Simulation summary

According to HSE, Ge1 O6 Pb1 Se1 (space group P312, trigonal) (under uniaxial strain of +1.5% in the [0001] direction) has a unit-cell parameter a of 4.900 angstrom, a unit-cell edge length c of 5.600 angstrom, a calculated density of 6.486 g cm⁻³, a nearest-neighbor distance averaged over all atoms of 1.895 angstrom, a minimum first-shell distance around Pb of 2.575 angstrom and a distance from Pb to its farthest first-shell neighbor of 2.575 angstrom.